cubic gallium arsenide, Si substituting for As paired with a vacant Ga site, charge -1, spin 1/2, about Cs symmetry, nucleus: As with 4 Ga at 2.45 to 2.47 Å, 3.99 Å from the atom with the most spin, mean of 2 alike
functional: DD-PBE0 on HSE06 geometries
remark: this charge is never the stable one
CQ(⁷⁵As): 16.4 MHz
spin-up minus spin-down electron count in the atom's Voronoi cell: 0.044 electrons